First-principles data

a single Ru adatom on one layer of pseudomorphic Pt on Ir(111) by r²SCAN+rVV10 (remark: this method missed its lab check on metal adatoms; the added element's arrangement is assumed) → E_b of the adatom relative to the free atom (negative = bound) -4.042 eV
anatase TiO2 with 2 Gd for Ti and 1 O vacancy in 12 formula units, lowest arrangement found, stress-free, space group P1, the ideal anatase cell's axes a ≤ b by DFT-PBEsol (remark: the same calculation in r2SCAN+rVV10 missed its lab check; the anatase cell is partly reconstructed; the cell is polar, so this may be a frozen ferroelectric's response) → soft-mode frequency along the a axis 187 1/cm, soft-mode frequency (E ∥ b) 123 1/cm, c-axis soft-mode frequency 296 1/cm, ratio of the soft-mode dielectric strength to the ionic permittivity along a 0.07, fraction of the b-axis ionic permittivity due to the soft mode 0.12, fraction of the c-axis ionic permittivity due to the soft mode 0.10
Cu (space group Fm-3m), Au on Cu's site at the extrinsic stacking fault on (111) by DFT-r2SCAN (remark: not checked against measurements) → E_seg at the site nearest the fault plane, negative for binding -0.006 eV, minimum segregation energy among sites near the fault, negative if attractive -0.010 eV
[Ce(HO₂)₂(OH)(H₂O)₄]⁰(aq), roughly square antiprismatic, doublet, ligand bound by 2 O and 1 OH, protonated at O and coordinated O; ligand, in any protonation state: peroxide by ωB97M-V/SMD//B3LYP-D4 with no outer waters → IAO-derived charge on the cerium atom 1.30 e, IAO fragment charge averaged over the HO₂ ligands -0.58 e, intrinsic atomic orbital (IAO) charge of the hydroxo ligand -0.57 e, mean IAO charge of the aqua ligands 0.11 e, IAO charge on the most positive H 0.425 e, integrated spin density on Ce 1.01
Si₀.₅Ge₀.₅(100)-(2×1) with its dimer atoms each bearing one F, etch step F2(g) → F (on a further Si) + F (on its neighbour Si and a further Ge), with the surface's Si-Ge parted (the first reaction of F2 near the Si-Ge dimer bond of (*Ge)(*GeF)(*Si)SiF), four-coordinate silicon site, initial bond distances 1.59 Å to fluorine, 2.36 Å to silicon, 2.39 and 2.47 Å to germanium, 1.22 nm² cell by r²SCAN+rVV10 (remark: not checked against measurements; one random arrangement of the alloy) → initial-state adsorption energy E_ads (negative values indicate binding) -0.25 eV, product energy with respect to the separated reactants -5.66 eV
reaction Ti(SH)₄(g) + e⁻ → Ti(SH)₃(g) + SH⁻(g) by ωB97M-V//ωB97X-D3(BJ) (remark: not checked against measurements; unsure, as CCSD(T) disagrees) → 0 K thermochemical limit for the reaction 0.56 eV
first intermediate in the aqueous cleavage of the Sn-O bond of Sn(CH3)(OH)2-OSn(OH)2CH3 (a cluster model of a tin-oxo resist) by HF, 3 further explicit waters, etchant at 1 mol/L, a path on which the metal first binds the new group; at this point: with the bond whole and a new group other than water on the metal by B3LYP-D4/C-PCM → Sn–O distance to the leaving group 1.986 Å, d(Sn–F) of the new bond 2.072 Å, ∠(new bond, bond to LG) 91 degrees
ZnO (zinc(II) oxide), Ni incorporated on the Zn sublattice, charge state +1, 3 unpaired electrons, free-carrier scattering neglected, defect concentration 1 × 10²⁰ cm⁻³ by HSE06 (partly with r²SCAN force constants) + T-matrix and Boltzmann transport (remark: the same calculation in r2SCAN missed its lab check on dopants that give free carriers; the defect's scattering is probably a little low; leaves out scattering by the defect's spin or reorientation; the longest shear waves are probably too slow) → ⟨τ_ph-def⁻¹⟩ at 0.5 THz 0.0044 ns⁻¹, ⟨τ_ph-def⁻¹⟩ at 1 THz 0.074 ns⁻¹
α-cristobalite SiO₂(101), θ(F) = 4.9 nm⁻², ligand transfer F* + SiHCl(CH3)2 → Cl* + SiHF(CH3)2, which hands Cl to a top Si atom (originally bonded to 3 O and 1 F), 1.63 nm² surface cell by r²SCAN+rVV10 → product-state length of the new Cl-Si bond 2.01 Å
amorphous In-Ga-Zn oxide (In:Ga:Zn = 2:1:1), In atom (bonded to 5 O at 2.09 to 2.23 Å), defect-free, quenched sample 7 by HSE06 on r²SCAN geometries (remark: such values missed their lab check, which had only other elements; a learned potential made the glass) → ¹¹⁵In NMR quadrupolar coupling parameter C_Q 188 MHz
beta-Si3N4 (space group P63/m), N on Si's site, in its lowest form at each charge by DFT-r2SCAN (remark: not checked against measurements) → (−/0) charge transition level above the VBM 1.50 eV, pressure coefficient of the (0/-1) transition level relative to the valence band maximum 42 meV/GPa, pressure dependence of the (0/-1) level depth below E_C, d(E_C − E_T)/dP -28 meV/GPa
aqueous-phase SiH₂(OH)-GeH₃, reactant state, dash marks the bond to be attacked by B3LYP-D4/C-PCM → Si–Ge distance to the leaving group 2.392 Å
niccolite (nickel monoarsenide), relaxed using the r2SCAN functional by PBEsol + Boltzmann transport with a constant mean free path (remark: not checked against measurements; the lattice has imaginary phonons at 295 K in one or more functionals) → transverse orbital magnetoresistance ratio averaged over three axes for field times mean free path of 100 T nm 0.90 %, transverse orbital magnetoresistance ratio averaged over three axes for field times mean free path of 1000 T nm 25 %, longitudinal orbital magnetoresistance Δρ/ρ at Bℓ = 100 T nm, averaged over three axes 0.50 %, longitudinal orbital magnetoresistance Δρ/ρ at Bℓ = 1000 T nm, averaged over three axes 11 %
gaseous W(NtBu)(NMe2)⁺, singlet, cation of: (tert-butylimido)(dimethylamido)tungsten by PBE0-D3(BJ)//ωB97X-D3(BJ) (remark: a ground state's spin is unsure) → triplet energy relative to the singlet (without ZPE) -0.01 eV
the first transition state in the aqueous cleavage of the B-O bond of [B(OH)F2-OSiH3]⁻ (a cluster model of borosilicate glass) by HF, 3 further explicit waters, etchant at 1 mol/L, dissociative path; at this point: B-O breaks and H transfer by ωB97M-V/SMD//B3LYP-D4 → Wiberg index of the scissile B–O bond to the leaving group 0.15, IAO partial charge of the central B 1.08 e, leaving-oxygen IAO charge -0.89 e
decomposition of surface-bound BH₃ to surface-bound BH₂ and H on Mo(110) with 10.7 coadsorbed F atoms per nm², surface cell area 1.12 nm² by harmonic transition-state theory on rev-vdW-DF2 (remark: this method missed its lab check on clean surfaces' barriers; the layer rearranges into a higher form than its reference, and a lower one may exist; the layer has a lower arrangement that the search missed) → log10(k_1/s⁻¹), forward step, T = 200 °C 12.0, log10(k_1/s⁻¹), forward step, T = 300 °C 12.2, log10(k_1/s⁻¹), forward step, T = 400 °C 12.4, log10 of the reverse reaction rate per site in s⁻¹ at unit coverages and 300 °C 9.0